Computed values

crystal & case & functional & principal ¹³C hyperfine value (smallest in size) [MHz] & principal ¹³C hyperfine value (middle in size) [MHz] & principal ¹³C hyperfine value (largest in size) [MHz] & core-polarization part of the isotropic ¹³C hyperfine coupling [MHz] \\
\hline
4H-silicon carbide & complex of a carbon self-interstitial and a carbon self-interstitial, 4H polytype, charge +1, spin 1/2, about Cs symmetry, nucleus: C with 2 C at 1.32 to 1.43 Å and 2 Si at 1.81 to 2.06 Å, part of the defect, 1.32 Å from the atom with the most spin & HSE & 15.3 & -36.3 & -42.3 & -18.2 \\